Computed values

Al-terminated L12 Al3Sc(110) with a flat, clean surface ((1×1) slab) was studied in r²SCAN, where its outermost interlayer spacing change (+ expansion, − contraction) equals -10.5 %.
Within r²SCAN, flat, uncontaminated (010) face of C49 TiSi2 with Si as the outermost layer (termination whose next layer down is (Ti) at a depth of 1.99 Å, minimal surface unit cell) is found to have an outermost interlayer spacing change (+ expansion, − contraction) of 6.5 %.